According to DFT-r2SCAN, Ni4Pt2W3 (space group #63) has a cell volume per atom of 13.2 Å3/atom.

According to DFT-r2SCAN, Au15Pd2Sr2 (space group #166) has a cell volume per atom of 19.6 Å3/atom.